Calculated properties

Cs2 F4 Pd1 in P4/mmm, Sr_Cs center, 1 out of 8 by LDA (remark: doubtful: it includes the strain energy of another functional's geometry) -> substitution energy -2.31 eV
Ga1 Rh7 in Fm-3m, Sn_Ga center, 1 out of 4 by PBEsol -> substitution energy 0.30 eV
Nb1 Si2 Ti2 in P4/mbm, Zr_Ti center, 1 out of 12 by SevenNet-0 (machine-learned potential) -> substitution energy 0.19 eV
Se1 Te2 Zn3 in Pmm2, Bi_Te center (site 2 of 3), 1 out of 8 by SevenNet-0 (machine-learned potential) -> substitution energy 1.21 eV